We ran ωB97M-V/C-PCM//B3LYP-D4 on the aqueous oxidation of the Ga-P bond of GaCl2(H2O)-PH2 (a cluster model of GaP) by H2O2 (3 further explicit waters, etchant at 1 mol/L, multistep oxidation) (remark: this method missed its lab check; probably too high, as this functional overestimates saddles with a long O-O bond; includes the metal's uptake of water; the metal may hold too few waters) and found that its Gibbs energy of the third transition state relative to the separated reactants (P-O forming, Ga-P breaking, O-O breaking and H transfer, 25 °C) is 88.9 kJ/mol.
When Si–O bond cleavage in SiF3-OSi(OH)3 (a cluster model of SiO2) by F⁻ in aqueous solution (with 4 extra explicit water molecules and 1 M etchant, via an associative route) is calculated with ωB97M-V/C-PCM//B3LYP-D4 (remark: this method missed its lab check; in ωB97M-V/SMD it lies below a neighboring minimum, so is no barrier from that side), the G_rel of the 3rd TS (2 H transfers, T = 25 °C, separated reactants as reference) is -7.8 kJ/mol and the ΔG‡ of TS4 (H transfer) measured from the separated reactants at 25 °C is -14.1 kJ/mol.